Hf4Co7Ge6 (Im-3m), Nb substituting for Hf, 1 in 8 by DFT-r2SCAN (remark: doubtful: the cells may be in different spin or electronic states, so their differences needn't come from the stated change) => ΔE_sub 1.15 eV
Cu3SiTe4 (I-42m), substitutional cobalt impurity at the copper site (Co(Cu)) (site 2 of 2), 1 in 12 by DFT-PBEsol => ΔE_sub 0.60 eV